DFT results

ScAsS₃ [No. 62], point defect Hᵢ / r2SCAN+rVV10 with HSE06 band edges / transition level above valence band (+1/-1): 1.42 eV / transition level below conduction band (+1/-1): 0.17 eV